Crystal & Space group & Case & Method & Remark & Result \\
\hline
an adlayer of CH3C on Mo(111) & - & 1.2 nm² cell & rev-vdW-DF2 & at best metastable in rev-vdW-DF2 & mean formation energy per adsorbate (10.0 per nm², against CH4(g) and H2(g)) 1.67 eV; mean formation energy per adsorbate (10.8 per nm², against CH4(g) and H2(g)) 1.84 eV \\
ordered In$_{0.125}$Al$_{0.875}$N & Cm & sodium dopant on an indium site (Na$_{\mathrm{In}}$), an ordered alloy & HSE06 hybrid DFT & a charge may not be stable & emission width at 300 K (electron capture at charge -1) 0.60 eV \\
InAs & - & gallium dopant on an indium site (Ga$_{\mathrm{In}}$), neutral, 1e20 defects/cm³, 300 K, relaxation-time approximation & PBEsol (partly with r²SCAN force constants) + T-matrix and Boltzmann transport & the same calculation in r2SCAN missed its lab check; the host's gap nearly or wholly closes in this functional & phonon frequency (below which 50% of the heat is carried) 0.95 THz; phonon mean free path (below which 50% of the heat is carried) 340 nm \\
underdense amorphous InGaZnO$_{4}$ of density 5.24 g/cm³ & - & O atom (bonded to 1 In, 1 Ga and 1 Zn at 1.83 to 2.07 Å), defect-free, quenched sample 5 & LAK on r²SCAN geometries & such values missed their lab check; a learned potential made the glass & quadrupole coupling C_Q of ¹⁷O 4.61 MHz \\
neutral Co atom interacting with a neutral Ag atom in vacuum & - & lowest electronic state found, relative to the separate atoms & scalar-relativistic ωB97M-V & not checked against measurements & interaction energy (2.2 Å apart) -0.914 eV \\
α-cristobalite SiO2(101) with 4.9 single silanols per nm² & - & etch step (*O)TiF3 + HF(g) + H2O(g) → *OH + H2O(g) + TiF4(g) (HF breaking the last Ti-O back bond, with H2O as the proton's relay; once the site has reacted with 2 HF; Ti in place of the reacting Si atom; the site also has a dative bond to *OH), 1.63 nm² cell & r²SCAN+rVV10 & the saddle covers only a later part of the step & zero-point correction to the activation barrier (from an intermediate) -0.06 eV; zero-point correction to the transition-state energy (relative to the separated reactants) 0.17 eV \\
a-InGaZnO (In:Ga:Zn = 2:1:2) & - & O atom (bonded to 2 Ga and 1 Zn; 3.02 Å from the defect) at an O vacancy holding two H (charge 0; as two H on metals; the missing O was bonded to 1 In, 1 Ga and 2 Zn; nearest metals Zn at 2.0 Å, Zn at 2.0 Å, Ga at 2.5 Å, In at 2.8 Å and Zn at 3.1 Å) & LAK on r²SCAN geometries & such values missed their lab check; a learned potential made the glass; includes a lasting rearrangement of the glass & quadrupole coupling C_Q of ¹⁷O 5.38 MHz \\
HfO$_{2}$:Ce (Pca2₁, Ce on 6.25% of cation sites) & - & (111) film at +2% biaxial strain, one quasi-random Hf30Ce2O64 cell, uniform polarization reversal through the tetragonal structure & HSE06 on r²SCAN+rVV10 geometries & - & calculated band gap (at the transition state) 4.04 eV \\
a C vacancy near the interface of SiO2 on 4H-SiC(11-20) & - & 0.8 Å into the 4H-SiC from interface 2, at a site bonded to 1 O + 3 Si & TASK & one site in one model; one charge is only metastable; the same calculation in HSE06 missed its lab check & transition level above valence band of 4H-SiC (-1/-2) 3.43 eV \\
gaseous Ir(allyl) & - & name: (allyl)iridium & r²SCAN-D4//ωB97X-D3(BJ) & not checked against measurements & vertical ionization energy 7.02 eV; adiabatic ionization energy 7.00 eV; vertical electron affinity 0.79 eV; adiabatic electron affinity 0.85 eV; anion vertical detachment energy 0.84 eV \\
bare Ru(0001) & - & reaction HfCl4 → HfCl3* + Cl* at a full inhibitor layer of benzenethiol (bound by PhSH → C6H5* + S* + ½ H2; 1.9 per nm²), 1.57 nm² cell & rev-vdW-DF2//r²SCAN+rVV10 & not checked against measurements; a higher saddle may lie on the way; from a constrained structure, not a true saddle; the inhibitors move aside, over an unknown barrier & transition-state energy (relative to the separated reactants) 0.07 eV; activation barrier (from the adsorbed state) 0.50 eV; shift of the transition-state energy by the inhibitor (inhibited less uninhibited surface, each at its best site) 2.39 eV \\
a-HfO$_{2}$ (6.7 OH/nm²) & - & surface Hf atom (bonded to 6 O, and to O of the adsorbate; 3.2 Å below the adsorbate-free surface's top heavy atom) beside intact adsorbed HCOOH, coverage 0.84 per nm² & HSE06 ΔSCF on r²SCAN+rVV10 geometries & its lab check passed, but had no case like this; one small patch, and a learned potential made the glass; at best metastable, as a reacted form is lower; less sure for a transition metal in a compound & core-level Hf 4f7/2 binding-energy shift (relative to the substrate's own line) 0.43 eV \\